Simulation summary

Calculations on LaC in C2/m with r2SCAN yield a unscreened plasma energy of free electrons of 2.74 eV, a least unscreened plasma energy over polarisations of 2.45 eV, a lowest plasmon of 12.90 eV, a plasmonic quality −ε1/ε2 at 633 nm of 0.05, a sunlight absorbed by an opaque piece of 49 % and a daylight through a 10 nm film of 39 %. Calculations on HfPt4Al3 in R-3m with r2SCAN yield a unscreened plasma energy of free electrons of 4.91 eV, a least unscreened plasma energy over polarisations of 4.28 eV, a lowest plasmon of 20.46 eV, a plasmonic quality −ε1/ε2 at 633 nm of 0.56, a sunlight absorbed by an opaque piece of 37 % and a daylight through a 10 nm film of 29 %. Calculations on SrAgAu4 in F-43m with r2SCAN yield a unscreened plasma energy of free electrons of 4.68 eV, a plasmonic quality −ε1/ε2 at 633 nm of 0.86, a sunlight absorbed by an opaque piece of 35 %, a daylight through a 10 nm film of 37 % and a mean interband ε2 from 800 to 2500 nm of 34. Calculations on YRh₂Ga in Fm3̄m with r2SCAN yield a unscreened plasma energy of free electrons of 2.75 eV, a lowest plasmon of 14.45 eV, a plasmonic quality −ε1/ε2 at 633 nm of 0.33, a sunlight absorbed by an opaque piece of 44 %, a daylight through a 10 nm film of 35 % and a mean interband ε2 from 800 to 2500 nm of 43. Calculations on Ca₄Zn₃Ge in R3̄m with r2SCAN yield a unscreened plasma energy of free electrons of 4.74 eV, a least unscreened plasma energy over polarisations of 4.57 eV, a lowest plasmon of 12.07 eV, a plasmonic quality −ε1/ε2 at 633 nm of 0.44, a sunlight absorbed by an opaque piece of 36 % and a daylight through a 10 nm film of 34 %. With r2SCAN, we obtain for LiGdPt₄ in F4̄3m a unscreened plasma energy of free electrons of 4.91 eV, a plasmonic quality −ε1/ε2 at 633 nm of 0.34, a sunlight absorbed by an opaque piece of 36 %, a daylight through a 10 nm film of 24 % and a mean interband ε2 from 800 to 2500 nm of 39. With r2SCAN, we obtain for Ti2Ni9In in P4/mmm a unscreened plasma energy of free electrons of 2.42 eV, a least unscreened plasma energy over polarisations of 2.23 eV, a lowest plasmon of 12.98 eV, a plasmonic quality −ε1/ε2 at 633 nm of 0.30, a sunlight absorbed by an opaque piece of 35 % and a daylight through a 10 nm film of 14 %. Calculations on Zr2AuP in R-3m with r2SCAN yield a unscreened plasma energy of free electrons of 3.00 eV, a least unscreened plasma energy over polarisations of 2.86 eV, a lowest plasmon of 16.19 eV, a sunlight absorbed by an opaque piece of 46 %, a daylight through a 10 nm film of 31 % and a width of hyperbolic range of 0.00 eV. Calculations on Fe₆CoSi in P4/mmm with r2SCAN yield a unscreened plasma energy of free electrons of 5.18 eV, a least unscreened plasma energy over polarisations of 4.97 eV, a lowest plasmon of 17.64 eV, a plasmonic quality −ε1/ε2 at 633 nm of 0.08, a sunlight absorbed by an opaque piece of 37 % and a daylight through a 10 nm film of 21 %. With r2SCAN, we obtain for Y₂Ir₂In₃ in C2/m a unscreened plasma energy of free electrons of 3.86 eV, a least unscreened plasma energy over polarisations of 3.37 eV, a lowest plasmon of 12.81 eV, a sunlight absorbed by an opaque piece of 46 %, a daylight through a 10 nm film of 31 % and a width of hyperbolic range of 0.00 eV. Calculations on YSc₂AgC in P4/mmm with r2SCAN yield a unscreened plasma energy of free electrons of 2.86 eV, a least unscreened plasma energy over polarisations of 1.89 eV, a lowest plasmon of 12.70 eV, a sunlight absorbed by an opaque piece of 54 %, a daylight through a 10 nm film of 30 % and a width of hyperbolic range of 0.00 eV. Calculations on LaCo₂B₂N in I4/mmm with r2SCAN yield a unscreened plasma energy of free electrons of 2.81 eV, a least unscreened plasma energy over polarisations of 2.59 eV, a lowest plasmon of 9.48 eV, a sunlight absorbed by an opaque piece of 46 %, a daylight through a 10 nm film of 23 % and a width of hyperbolic range of 0.00 eV. Calculations on SrIrSb₂ in Cmcm with r²SCAN+rVV10 yield a unscreened plasma energy of free electrons of 3.55 eV, a least unscreened plasma energy over polarisations of 2.50 eV, a lowest plasmon of 15.48 eV, a sunlight absorbed by an opaque piece of 47 %, a daylight through a 10 nm film of 34 % and a width of hyperbolic range of 0.00 eV. With r2SCAN, we obtain for Sr₃Au₈ in Immm a unscreened plasma energy of free electrons of 4.00 eV, a least unscreened plasma energy over polarisations of 3.16 eV, a lowest plasmon of 7.69 eV, a plasmonic quality −ε1/ε2 at 633 nm of 0.68, a sunlight absorbed by an opaque piece of 43 % and a daylight through a 10 nm film of 47 %. Calculations on LaPt₃B in P4mm with r2SCAN yield a unscreened plasma energy of free electrons of 3.61 eV, a lowest plasmon of 14.18 eV, a sunlight absorbed by an opaque piece of 43 %, a daylight through a 10 nm film of 19 %, a width of hyperbolic range of 0.00 eV and a mean interband ε2 from 800 to 2500 nm of 26. With r²SCAN+rVV10, we obtain for AuSn₄Se₂S in P2/m a unscreened plasma energy of free electrons of 4.72 eV, a least unscreened plasma energy over polarisations of 4.55 eV, a lowest plasmon of 15.81 eV, a plasmonic quality −ε1/ε2 at 633 nm of 0.16, a sunlight absorbed by an opaque piece of 36 % and a daylight through a 10 nm film of 19 %. With r2SCAN, we obtain for Sr2Pt3GaSn4 in P-4m2 a unscreened plasma energy of free electrons of 4.81 eV, a least unscreened plasma energy over polarisations of 3.44 eV, a lowest plasmon of 12.36 eV, a plasmonic quality −ε1/ε2 at 633 nm of 0.61, a sunlight absorbed by an opaque piece of 38 % and a daylight through a 10 nm film of 35 %. Calculations on LaSc₂Co in P4/mmm with r2SCAN yield a unscreened plasma energy of free electrons of 4.26 eV, a least unscreened plasma energy over polarisations of 2.41 eV, a lowest plasmon of 12.06 eV, a plasmonic quality −ε1/ε2 at 633 nm of 0.17, a sunlight absorbed by an opaque piece of 40 % and a daylight through a 10 nm film of 23 %. Calculations on TaCuAu2 in P4mm with r2SCAN yield a unscreened plasma energy of free electrons of 5.92 eV, a least unscreened plasma energy over polarisations of 4.48 eV, a lowest plasmon of 12.02 eV, a plasmonic quality −ε1/ε2 at 633 nm of 0.49, a sunlight absorbed by an opaque piece of 35 % and a daylight through a 10 nm film of 31 %. With r2SCAN, we obtain for VFe₆Rh in P4/mmm a unscreened plasma energy of free electrons of 4.79 eV, a least unscreened plasma energy over polarisations of 4.42 eV, a lowest plasmon of 9.04 eV, a sunlight absorbed by an opaque piece of 39 %, a daylight through a 10 nm film of 17 % and a width of hyperbolic range of 0.00 eV. With r2SCAN, we obtain for Sr2Ga3Al4Ge in P-4m2 a unscreened plasma energy of free electrons of 4.97 eV, a least unscreened plasma energy over polarisations of 1.68 eV, a lowest plasmon of 13.15 eV, a sunlight absorbed by an opaque piece of 39 %, a daylight through a 10 nm film of 15 % and a width of hyperbolic range of 0.42 eV. Calculations on L12 TiCo₃ in Pm3̄m with r2SCAN yield a unscreened plasma energy of free electrons of 4.65 eV, a lowest plasmon of 13.46 eV, a sunlight absorbed by an opaque piece of 39 %, a daylight through a 10 nm film of 9 % and a mean interband ε2 from 800 to 2500 nm of 28. With r2SCAN, we obtain for Ni3AgSb8 in R-3 a unscreened plasma energy of free electrons of 3.24 eV, a lowest plasmon of 16.36 eV, a plasmonic quality −ε1/ε2 at 633 nm of 0.11, a sunlight absorbed by an opaque piece of 34 %, a daylight through a 10 nm film of 12 % and a width of hyperbolic range of 0.00 eV. Calculations on PdPt5Zn2 in Pbam with r2SCAN yield a unscreened plasma energy of free electrons of 5.36 eV, a least unscreened plasma energy over polarisations of 5.12 eV, a plasmonic quality −ε1/ε2 at 633 nm of 0.32, a sunlight absorbed by an opaque piece of 30 %, a daylight through a 10 nm film of 18 % and a width of hyperbolic range of 0.00 eV. With r2SCAN, we obtain for Zn3Ga4Al2 in P3m1 a unscreened plasma energy of free electrons of 9.63 eV, a least unscreened plasma energy over polarisations of 9.53 eV, a lowest plasmon of 13.79 eV, a plasmonic quality −ε1/ε2 at 633 nm of 3.3, a sunlight absorbed by an opaque piece of 7 % and a daylight through a 10 nm film of 9 %. Calculations on Sc₃Ni₂In₄ in P6̄ with r2SCAN yield a unscreened plasma energy of free electrons of 2.94 eV, a least unscreened plasma energy over polarisations of 1.06 eV, a lowest plasmon of 12.92 eV, a sunlight absorbed by an opaque piece of 44 %, a daylight through a 10 nm film of 21 % and a width of hyperbolic range of 0.43 eV. Calculations on Sc6As2P3Se in C2/m with r2SCAN yield a unscreened plasma energy of free electrons of 3.41 eV, a least unscreened plasma energy over polarisations of 3.31 eV, a lowest plasmon of 17.82 eV, a sunlight absorbed by an opaque piece of 61 %, a daylight through a 10 nm film of 35 % and a width of hyperbolic range of 0.00 eV. With r2SCAN, we obtain for ScNiPdZn in F4̄3m a unscreened plasma energy of free electrons of 6.29 eV, a lowest plasmon of 5.73 eV, a plasmonic quality −ε1/ε2 at 633 nm of 0.40, a sunlight absorbed by an opaque piece of 36 %, a daylight through a 10 nm film of 39 % and a mean interband ε2 from 800 to 2500 nm of 17. Calculations on YFe2Ga2B in P4/mmm with r2SCAN yield a unscreened plasma energy of free electrons of 2.21 eV, a lowest plasmon of 15.24 eV, a sunlight absorbed by an opaque piece of 49 %, a daylight through a 10 nm film of 32 % and a mean interband ε2 from 800 to 2500 nm of 35. With r2SCAN, we obtain for WMoSi₄ in P4/mmm a unscreened plasma energy of free electrons of 2.49 eV, a least unscreened plasma energy over polarisations of 2.34 eV, a sunlight absorbed by an opaque piece of 56 %, a daylight through a 10 nm film of 26 %, a width of hyperbolic range of 0.00 eV and a mean interband ε2 from 800 to 2500 nm of 3.4. Calculations on HgSbAs in R3m with r²SCAN+rVV10 yield a unscreened plasma energy of free electrons of 2.55 eV, a least unscreened plasma energy over polarisations of 2.39 eV, a lowest plasmon of 0.59 eV, an interband onset of 0.82 eV, a width of clear window above plasmon of 0.23 eV and a sunlight absorbed by an opaque piece of 56 %. Calculations on Y₂Ni₂Al in C2/c with r2SCAN yield a unscreened plasma energy of free electrons of 2.91 eV, a least unscreened plasma energy over polarisations of 2.50 eV, a lowest plasmon of 13.86 eV, a plasmonic quality −ε1/ε2 at 633 nm of 0.29, a sunlight absorbed by an opaque piece of 39 % and a daylight through a 10 nm film of 28 %.